Computed values

| Compound | Space group | Functional | Remark | Result |
|---|---|---|---|---|
| cubic CdCa2Si | Fm-3m, cubic | PET-OMAD-S (machine-learned potential) | without LO-TO splitting | top optical phonon 194 cm⁻¹ |
| SrYAl3Ga | R3m | HSE06 | - | energy of formation -0.42 eV per atom |